Calculated properties

1. bunsenite (nickel monoxide), (110) biaxial strain, ε∥ = +1.6%, ε⊥ = 0: GGA-PBE (remark: not the ground state) net spin moment 0.93 Bohr magnetons per atom
2. Na8Ag6Ni2O9 in P-3: PBE+U net spin moment 0.16 Bohr magnetons per atom